## LiAg2Br2Cl [Cmc21]
r2SCAN+rVV10 results
electron effective mass along b: 0.34 m₀
electron effective mass along [100]: 0.35 m₀
electron effective mass along [001]: 0.36 m₀